Calculated properties

scalar-relativistic CCSD(T) predicts that an isolated Ti⁰–Hg⁰ atom pair (zero of energy at infinitely separated atoms, lowest electronic state obtained) (remark: not checked against measurements) has a V(r = 1.8 Å) of 8.193 eV, a V(r = 2 Å) of 4.007 eV, a V(r = 2.2 Å) of 2.006 eV, a V(r = 2.4 Å) of 1.110 eV and a V(r = 2.6 Å) of 0.441 eV. scalar-relativistic PBE0 gives an isolated pair of neutral Fe and Ir atoms (lowest electronic state found, relative to the separate atoms) (remark: not checked against measurements) a V(r = 0.3 Å) of 10914.4 eV, a V(r = 0.35 Å) of 7218.2 eV, a V(r = 0.4 Å) of 4880.3 eV, a V(r = 0.45 Å) of 3409.9 eV, a V(r = 0.5 Å) of 2449.2 eV and a V(r = 0.6 Å) of 1319.7 eV. scalar-relativistic MP2 predicts that an isolated La⁰–Os⁰ atom pair (zero of energy at infinitely separated atoms, lowest electronic state obtained) (remark: not checked against measurements) has a V(r = 0.4 Å) of 8955.9 eV, a V(r = 0.9 Å) of 514.2 eV and a V(r = 1 Å) of 314.5 eV. scalar-relativistic CCSD(T) predicts that an isolated O⁰–Rb⁰ atom pair (zero of energy at infinitely separated atoms, lowest electronic state obtained) (remark: not checked against measurements) has a V(r = 0.15 Å) of 9845.4 eV, a V(r = 0.2 Å) of 5727.9 eV, a V(r = 0.25 Å) of 3692.1 eV, a V(r = 0.3 Å) of 2443.0 eV, a V(r = 0.35 Å) of 1665.8 eV and a V(r = 0.4 Å) of 1171.7 eV. scalar-relativistic CCSD(T) gives an isolated Si⁰–Br⁰ atom pair (zero of energy at infinitely separated atoms, lowest electronic state obtained) (remark: not checked against measurements) a V(r = 1.8 Å) of -1.175 eV and a V(r = 2 Å) of -3.136 eV. scalar-relativistic MP2 gives an isolated Cl⁰–As⁰ atom pair (zero of energy at infinitely separated atoms, lowest electronic state obtained) (remark: not checked against measurements) a V(r = 0.4 Å) of 2026.0 eV, a V(r = 0.45 Å) of 1496.8 eV, a V(r = 0.5 Å) of 1110.2 eV, a V(r = 0.6 Å) of 605.3 eV, a V(r = 0.7 Å) of 354.2 eV and a V(r = 0.8 Å) of 222.3 eV. scalar-relativistic r2SCAN predicts that an isolated K⁰–Zn⁰ atom pair (zero of energy at infinitely separated atoms, lowest electronic state obtained) (remark: not checked against measurements) has a V(r = 1.1 Å) of 57.03 eV, a V(r = 1.2 Å) of 38.47 eV, a V(r = 1.3 Å) of 26.27 eV, a V(r = 1.4 Å) of 18.29 eV, a V(r = 1.5 Å) of 13.04 eV and a V(r = 1.6 Å) of 9.521 eV. scalar-relativistic Hartree-Fock predicts that an isolated pair of neutral C and Cr atoms (lowest electronic state found, relative to the separate atoms) (remark: not checked against measurements) has a V(r = 0.1 Å) of 10420.6 eV, a V(r = 0.125 Å) of 7295.0 eV, a V(r = 0.15 Å) of 5351.6 eV, a V(r = 0.2 Å) of 3107.9 eV, a V(r = 0.25 Å) of 1928.7 eV and a V(r = 0.3 Å) of 1267.2 eV. scalar-relativistic Hartree-Fock predicts that an isolated P⁰–Cr⁰ atom pair (zero of energy at infinitely separated atoms, lowest electronic state obtained) (remark: not checked against measurements) has a V(r = 1.8 Å) of 2.764 eV and a V(r = 2 Å) of 0.836 eV. scalar-relativistic LDA gives an isolated B⁰–Co⁰ atom pair (zero of energy at infinitely separated atoms, lowest electronic state obtained) (remark: not checked against measurements) a V(r = 0.1 Å) of 9636.9 eV, a V(r = 0.125 Å) of 6720.7 eV, a V(r = 0.15 Å) of 4901.7 eV, a V(r = 0.2 Å) of 2809.5 eV, a V(r = 0.25 Å) of 1723.5 eV and a V(r = 0.3 Å) of 1119.9 eV. scalar-relativistic PBE0 gives an isolated S⁰–Zr⁰ atom pair (zero of energy at infinitely separated atoms, lowest electronic state obtained) (remark: not checked against measurements) a V(r = 0.5 Å) of 1211.2 eV, a V(r = 0.6 Å) of 690.1 eV, a V(r = 0.7 Å) of 427.9 eV, a V(r = 0.8 Å) of 277.1 eV, a V(r = 0.9 Å) of 180.2 eV and a V(r = 1 Å) of 116.0 eV. scalar-relativistic ωB97M-V predicts that an isolated Ni⁰–Te⁰ atom pair (zero of energy at infinitely separated atoms, lowest electronic state obtained) (remark: not checked against measurements) has a V(r = 2.2 Å) of -2.324 eV. scalar-relativistic MP2 predicts that an isolated Si⁰–Tc⁰ atom pair (zero of energy at infinitely separated atoms, lowest electronic state obtained) (remark: not checked against measurements) has a V(r = 1.8 Å) of -1.577 eV and a V(r = 2 Å) of -2.901 eV. scalar-relativistic PBE0 gives an isolated pair of neutral Ca and Cd atoms (lowest electronic state found, relative to the separate atoms) (remark: not checked against measurements) a V(r = 1.2 Å) of 64.02 eV, a V(r = 1.3 Å) of 44.30 eV, a V(r = 1.4 Å) of 31.05 eV, a V(r = 1.5 Å) of 22.11 eV, a V(r = 1.6 Å) of 16.03 eV and a V(r = 1.8 Å) of 8.836 eV. scalar-relativistic CCSD(T) gives an isolated Sc⁰–Lu⁰ atom pair (zero of energy at infinitely separated atoms, lowest electronic state obtained) (remark: not checked against measurements; less sure, as one determinant describes the pair poorly) a V(r = 2.4 Å) of -0.081 eV. scalar-relativistic Hartree-Fock predicts that an isolated F⁰–Ga⁰ atom pair (zero of energy at infinitely separated atoms, lowest electronic state obtained) (remark: not checked against measurements) has a V(r = 0.15 Å) of 9414.2 eV, a V(r = 0.2 Å) of 5362.1 eV, a V(r = 0.25 Å) of 3397.7 eV, a V(r = 0.3 Å) of 2283.3 eV, a V(r = 0.35 Å) of 1536.0 eV and a V(r = 0.4 Å) of 1059.1 eV. scalar-relativistic MP2 predicts that an isolated Ne⁰–Ru⁰ atom pair (zero of energy at infinitely separated atoms, lowest electronic state obtained) (remark: not checked against measurements) has a V(r = 1.2 Å) of 28.69 eV, a V(r = 1.3 Å) of 18.58 eV, a V(r = 1.4 Å) of 12.16 eV, a V(r = 1.5 Å) of 8.120 eV, a V(r = 1.6 Å) of 5.346 eV and a V(r = 1.8 Å) of 2.651 eV. scalar-relativistic PBE0 predicts that an isolated Mg⁰–Zr⁰ atom pair (zero of energy at infinitely separated atoms, lowest electronic state obtained) (remark: not checked against measurements) has a V(r = 0.2 Å) of 9048.4 eV, a V(r = 0.25 Å) of 5607.6 eV, a V(r = 0.3 Å) of 3651.8 eV, a V(r = 0.35 Å) of 2499.0 eV, a V(r = 0.4 Å) of 1787.7 eV and a V(r = 0.45 Å) of 1320.8 eV. scalar-relativistic Hartree-Fock predicts that an isolated pair of neutral Xe and W atoms (lowest electronic state found, relative to the separate atoms) (remark: not checked against measurements; lacks spin-orbit coupling, which matters here) has a V(r = 2 Å) of 8.828 eV, a V(r = 2.2 Å) of 4.479 eV, a V(r = 2.4 Å) of 2.356 eV, a V(r = 2.6 Å) of 1.317 eV, a V(r = 2.8 Å) of 0.791 eV and a V(r = 3 Å) of 0.505 eV. scalar-relativistic ωB97M-V gives an isolated pair of neutral Ga and Ag atoms (lowest electronic state found, relative to the separate atoms) (remark: not checked against measurements) a V(r = 2.2 Å) of -1.311 eV. scalar-relativistic LDA gives an isolated V⁰–Pb⁰ atom pair (zero of energy at infinitely separated atoms, lowest electronic state obtained) (remark: not checked against measurements) a V(r = 0.7 Å) of 769.6 eV, a V(r = 0.8 Å) of 458.9 eV and a V(r = 0.9 Å) of 286.8 eV. scalar-relativistic CCSD(T) gives an isolated Ni⁰–Tc⁰ atom pair (zero of energy at infinitely separated atoms, lowest electronic state obtained) (remark: not checked against measurements) a V(r = 0.3 Å) of 7749.6 eV, a V(r = 0.35 Å) of 5203.9 eV, a V(r = 0.4 Å) of 3611.1 eV, a V(r = 0.45 Å) of 2571.9 eV, a V(r = 0.5 Å) of 1885.9 eV and a V(r = 0.6 Å) of 1017.6 eV. scalar-relativistic PBE0 gives an isolated N⁰–Te⁰ atom pair (zero of energy at infinitely separated atoms, lowest electronic state obtained) (remark: not checked against measurements) a V(r = 1 Å) of 66.19 eV, a V(r = 1.1 Å) of 39.95 eV, a V(r = 1.2 Å) of 22.69 eV, a V(r = 1.3 Å) of 11.73 eV, a V(r = 1.4 Å) of 4.979 eV and a V(r = 1.5 Å) of 0.986 eV. scalar-relativistic LDA gives an isolated V⁰–Pd⁰ atom pair (zero of energy at infinitely separated atoms, lowest electronic state obtained) (remark: not checked against measurements) a V(r = 2 Å) of -3.294 eV. scalar-relativistic Hartree-Fock gives an isolated Nb⁰–Rh⁰ atom pair (zero of energy at infinitely separated atoms, lowest electronic state obtained) (remark: not checked against measurements) a V(r = 0.7 Å) of 903.5 eV, a V(r = 0.8 Å) of 533.5 eV, a V(r = 0.9 Å) of 312.7 eV, a V(r = 1 Å) of 186.2 eV, a V(r = 1.1 Å) of 112.7 eV and a V(r = 1.2 Å) of 68.84 eV. scalar-relativistic LDA predicts that an isolated pair of neutral V and Ta atoms (lowest electronic state found, relative to the separate atoms) (remark: not checked against measurements) has a V(r = 0.3 Å) of 9336.8 eV, a V(r = 0.35 Å) of 6212.7 eV, a V(r = 0.4 Å) of 4224.2 eV, a V(r = 0.45 Å) of 2934.2 eV, a V(r = 0.5 Å) of 2090.8 eV and a V(r = 0.6 Å) of 1129.3 eV. scalar-relativistic ωB97M-V predicts that an isolated Ti⁰–Ge⁰ atom pair (zero of energy at infinitely separated atoms, lowest electronic state obtained) (remark: not checked against measurements) has a V(r = 1.2 Å) of 42.15 eV, a V(r = 1.3 Å) of 26.95 eV, a V(r = 1.4 Å) of 17.27 eV, a V(r = 1.5 Å) of 10.87 eV, a V(r = 1.6 Å) of 6.449 eV and a V(r = 1.8 Å) of 1.717 eV. scalar-relativistic LDA gives an isolated Se⁰–W⁰ atom pair (zero of energy at infinitely separated atoms, lowest electronic state obtained) (remark: not checked against measurements; lacks spin-orbit coupling, which matters here) a V(r = 1.6 Å) of 6.922 eV, a V(r = 1.8 Å) of -1.852 eV, a V(r = 2 Å) of -4.945 eV and a V(r = 2.2 Å) of -5.455 eV. scalar-relativistic r2SCAN predicts that an isolated pair of neutral Nb and In atoms (lowest electronic state found, relative to the separate atoms) (remark: not checked against measurements) has a V(r = 0.8 Å) of 583.0 eV, a V(r = 0.9 Å) of 355.9 eV, a V(r = 1 Å) of 226.4 eV, a V(r = 1.1 Å) of 148.8 eV, a V(r = 1.2 Å) of 99.84 eV and a V(r = 1.3 Å) of 67.43 eV. scalar-relativistic LDA gives an isolated Co⁰–Pb⁰ atom pair (zero of energy at infinitely separated atoms, lowest electronic state obtained) (remark: not checked against measurements; lacks spin-orbit coupling, which matters here) a V(r = 1.6 Å) of 9.546 eV, a V(r = 1.8 Å) of 1.278 eV, a V(r = 2 Å) of -2.208 eV and a V(r = 2.2 Å) of -3.367 eV. scalar-relativistic LDA predicts that an isolated P⁰–Ni⁰ atom pair (zero of energy at infinitely separated atoms, lowest electronic state obtained) (remark: not checked against measurements) has a V(r = 1.1 Å) of 28.93 eV, a V(r = 1.2 Å) of 16.53 eV, a V(r = 1.3 Å) of 8.557 eV, a V(r = 1.4 Å) of 3.255 eV, a V(r = 1.5 Å) of -0.126 eV and a V(r = 1.6 Å) of -2.204 eV. scalar-relativistic CCSD(T) gives an isolated Y⁰–Sb⁰ atom pair (zero of energy at infinitely separated atoms, lowest electronic state obtained) (remark: not checked against measurements) a V(r = 0.9 Å) of 374.5 eV, a V(r = 1 Å) of 244.2 eV, a V(r = 1.1 Å) of 164.4 eV, a V(r = 1.2 Å) of 112.7 eV, a V(r = 1.3 Å) of 77.74 eV and a V(r = 1.4 Å) of 53.35 eV.